DFT results

| crystal | symmetry | system | method | remark | result |
|---|---|---|---|---|---|
| amorphous In-Ga-Zn oxide (In:Ga:Zn = 2:1:2) | - | O atom (bonded to 2 In and 1 Ga at 1.86 to 2.08 Å), defect-free, quenched sample 2 | r2SCAN with semicore states | such values missed their lab check; a learned potential made the glass | ¹⁷O C_Q 5.98 MHz |
| amorphous mixed oxide of indium, gallium and zinc in the atomic proportions 3:2:1 | - | O atom (bonded to 1 In and 2 Ga; 3.05 Å from the defect) at an O vacancy holding one H (charge -1; as H on metal; the missing O was bonded to 3 In and 1 Ga; nearest metals Ga at 2.0 Å, In at 2.3 Å, In at 2.3 Å, In at 2.8 Å and Zn at 3.5 Å) | HSE06 on r2SCAN geometries | such values missed their lab check; a learned potential made the glass; it may ionize in a larger cell; metals trap two of the electrons, and in HSE06 such forms are almost never as stable as charge +1; includes a lasting rearrangement of the glass | ¹⁷O C_Q 6.00 MHz |
| HfNiSi | Pnma | r2SCAN structure, axes b < a < c | HSE06 + Boltzmann transport with a constant mean free path | the same calculation in r2SCAN missed its lab check; its Fermi surface is small, so slight doping could change this greatly; a component's sign depends on the scattering that is assumed | 295 K ordinary Hall coeff. (low field, B along a, − for electrons, + for holes) -293 ×10⁻¹⁰ m³/C; normal Hall coefficient at 295 K (low field along b, negative for n-type conduction) 60.2 ×10⁻¹⁰ m³/C; ordinary part of the weak-field Hall coefficient at 295 K for H//c (R_H < 0 if electron-like) 89.9 ×10⁻¹⁰ m³/C; 295 K ordinary Hall coeff. (low field, avg. over directions, − for electrons, + for holes) -47.5 ×10⁻¹⁰ m³/C |
| (101)-oriented α-cristobalite SiO2 with a single-silanol surface concentration of 4.9 × 10¹⁴ cm⁻² | - | C atom (in C6H17HfN2O; bonded to 2 H, N and C; one of 2 alike) of the adsorbed product of the step O-Hf(NEtMe)3* + H2O → O-Hf(NEtMe)2(OH)* + HNEtMe (earlier: Hf(NEtMe)4 binds at O-H and loses NEtMe as HNEtMe), at a coverage of 0.61/nm² | r2SCAN ΔSCF on r2SCAN+rVV10 geometries | its lab check passed, but had no case like this; the product may have lower forms | carbon 1s ionisation energy referred to the adsorbate-free surface's vacuum level after calibration against a single measured line 290.58 eV |
| bare, unpassivated (110) RuAl | - | surface Ru atom (bonded to 6 Al and 4 Ru, and to Cl of the adsorbate; 0.1 Å above the adsorbate-free surface's top heavy atom) beside intact adsorbed SiMe3Cl, at a coverage of 1.00/nm² | r2SCAN ΔSCF on r2SCAN+rVV10 geometries | its lab check passed, but had no case like this; at best metastable, as a reacted form is lower | ruthenium 3d5/2 core-electron binding energy shift (ΔCEBE) from the same level in the substrate 0.05 eV; initial-state contribution to the Ru 3d5/2 core-level shift relative to the substrate peak 0.17 eV; final-state contribution to the Ru 3d5/2 core-level shift relative to the substrate peak -0.12 eV |
| Si(110):H | - | reaction GeCl4(g) + H* → GeCl3* + HCl(g) (exchange with a surface group; the two bonds swap partners) at a surface Si atom, lateral cell size 1.25 nm² | transition-state theory on HSE06-D3(BJ)//r2SCAN+rVV10 with a CCSD(T) cluster correction | not checked against measurements | log10(r/s⁻¹) per free site from the gas at 1 Torr and 400 °C -15.3; log10(r/s⁻¹) per free site from the gas at 1 Torr and 600 °C -11.1; log10(r/s⁻¹) per free site from the gas at 1 Torr and 800 °C -8.5; log10(r/s⁻¹) per free site from the gas at 1 Torr and 1000 °C -6.7; log_10 k(400 °C) for barrier crossing by the adsorbed reactant (k in s⁻¹) -6.9; log_10 k(600 °C) for barrier crossing by the adsorbed reactant (k in s⁻¹) -2.3 |
| Gd-doped monoclinic HfO2 (P21/c) with Gd on 6.25% of cation sites and charge-compensating vacancies on 1.56% of O sites | - | on a (111) polar-phase template at +1% epitaxial strain, in its own energetically favored orientation, one Hf30Gd2O63 quasirandom configuration | r2SCAN+rVV10 | not checked against measurements; the monoclinic phase is strongly distorted | pseudocubic lattice parameter, shortest axis 5.091 Å; median of the three pseudocubic lattice parameters 5.193 Å; largest pseudocubic lattice parameter 5.411 Å |
| MoCl5 adsorbate on a hydroxylated TiO2(001) anatase surface with a terminal OH coverage of 4.7 per nm² | - | coverage 0.78 × 10¹⁴ cm⁻², molecular state | RPBE-D3//r2SCAN+rVV10 | not checked against measurements; the real surface's reconstruction is left out | adsorption energy (negative if bound) -1.24 eV |
| β-gallium oxide | - | interstitial Cu atom, defects of charge +1 at 1 × 10²⁰ cm⁻³, no scattering by free electrons or holes | HSE06 (partly with r2SCAN force constants) + T-matrix and Boltzmann transport | the same calculation in r2SCAN missed its lab check on dopants that give free carriers; the defect's scattering is probably a little low; the longest shear waves are probably too slow | mean phonon-defect scattering rate at 1 THz (force-constant perturbation only) 0.32 ns⁻¹ |
| gas-phase reaction Pd(CO)3 → Pd(CO)2 + CO | - | - | CCSD(T)//PBE0-D3(BJ) | not checked against measurements | enthalpy of bond dissociation at 298 K 64.7 kJ mol⁻¹ |
| Mo(110) (clean surface) | - | reaction phenol → OPh* + H* (by O-H scission), slab cell with a surface area of 1.12 nm² | RPBE//r2SCAN+rVV10 | not checked against measurements | ΔE, separated reactants → adsorbed products, annealed surface -1.99 eV |
| beta-silicon nitride | P63/m | Os-on-Si substitution, overall spin moment 0 μB when the defect charge is 0, 1 μB when it is -1 | r²SCAN | the carrier changes its orbital on the way; from an extrapolated curve; such barriers missed their lab check, and real ones can be far lower | classical electron capture barrier at charge 0 from the configuration coordinate diagram 0.57 eV |
| surface-hydroxylated α-Al2O3(0001) with bridge-bonded OH at an areal density of 15.3 nm⁻² | - | band of the bend of OH bonded to two Al (2 modes per cell) at the reacting site after the step O-H* + SiH2Cl2 → O-SiH2Cl* + HCl, A_cell = 1.4 nm² | r2SCAN+rVV10 | such values missed their lab check in r2SCAN+rVV10; the product may have lower forms; less sure, as it couples to atoms that were held | harmonic vibrational frequency (intensity-weighted average) 854 cm⁻¹; harmonic frequency of the deuterated isotopologue (D replacing H) 664 cm⁻¹ |
| an isolated pair of neutral S and Rh atoms | - | lowest electronic state found, classical scattering by the repulsive part of the potential, by centre-of-mass energy | scalar-relativistic CCSD(T) | not checked against measurements | momentum-transfer cross section at 100 eV 3.62 Å²; momentum-transfer cross section at 300 eV 2.32 Å²; momentum-transfer cross section at 1000 eV 1.22 Å²; momentum-transfer cross section at 3000 eV 0.589 Å² |
| the aqueous oxidation of the Si-Ge bond of Si(GeH3)2(OH)-GeH3 (a cluster model of SiGe) by HO2⁻ | - | 3 further explicit waters, etchant at 1 mol/L, multistep oxidation | LC-ωPBE-D3(BJ)/SMD//B3LYP-D4 | this method missed its lab check; the change with temperature is unreliable; ωB97M-V's barriers for Ge and SiGe are far above those from measured etch rates | lg(k/s⁻¹) per bond from Eyring theory at 80 °C and c(etchant) = 1 mol/L 4.2 |
| Si(001)-2×1 surface with a single subsurface C atom beneath the reactive site, otherwise clean | - | reaction H* + H* → H2(g) (recombinative desorption) at neighbouring atoms of two dimers in one row (Si-H and Si-H), lateral cell area of 2.36 nm² | HSE06-D3(BJ)//r2SCAN+rVV10 | r2SCAN+rVV10 missed its lab check on barriers; a bare dimer is flat rather than buckled in some state; a state with two lone dangling bonds may have a lower, spin-polarized form | activation energy 2.72 eV; activation energy of the reverse reaction starting from the adsorbed products 0.52 eV |